Compound & Symmetry & Case & Theory & Remark & Result \\
\hline
ReCuAl$_2$ & P4/mmm & (101) face & DFT (r2SCAN) & - & electron work function 4.41 eV \\
CsW$_6$Sb$_2$O$_{24}$(NO$_2$) & R3 & - & r²SCAN+U & - & formation energy from the elements -1.89 eV atom⁻¹ \\
Ca$_2$ZnSiTe & P6$_3$/mmc & temperature: 300, mass of: Zn, mass: 24.3 & Boltzmann equation in r²SCAN, with Zn's mass set to 24.3 & without scattering by electrons & directionally averaged κ$_L$ at 300 K from the r2SCAN phonon BTE with one element's mass altered 4.69 W/(m·K); maximum directional κ$_L$ at 300 K from the r2SCAN phonon Boltzmann transport equation with one element's mass modified 5.28 W/(m·K); lattice thermal conductivity along the least conductive direction at 300 K (BTE, r2SCAN, one element's atomic mass modified) 3.49 W/(m·K); κ$_L$,max/κ$_L$,min at 300 K (r²SCAN, BTE, mass of one element modified) 1.51; κ$_{lat}$ (avg., isotopically pure, 300 K, r2SCAN-BTE, mass of one element modified) 4.86 W/(m·K); r2SCAN phonon thermal conductivity in the a direction at 300 K from Boltzmann transport theory with one element's mass artificially altered 5.28 W/(m·K) \\
LiGaWMo$_2$O$_8$ & Cm & - & hybrid DFT (HSE06) & - & formation energy from the elements -1.94 eV atom⁻¹ \\